According to GW (G0W0@r²SCAN), K2SnCl4I2 (I4/mmm, No. 139) (in the unit cell of Rb2SnCl4I2) has a calculated band gap of 3.72 eV.

According to revPBE0, PtSSe (P63mc) (on the lattice of HfSSe) has a calculated band gap of 2.22 eV.

According to r²SCAN0+SOC, CsZnP (cesium zinc phosphide) (P-6m2, No. 187) (-2.4% axial strain in the [1-100] direction) has a calculated band gap of 2.20 eV.

According to HSE, SrCu2O2 (strontium copper oxide) (I41/amd, No. 141) (biaxial ε_∥ = +2%, (100) plane) has a calculated band gap of 3.23 eV. Measurements on unstrained SrCu2O2 (tetragonal, I41/amd) find an optical gap of 3.3 eV (direct, approximate).